We ran r2SCAN on Sn3Nb12Te (Pmmm, No. 47) and found that its ρ × λ (worst axis) is 18.6 ×10⁻¹⁶ Ω m².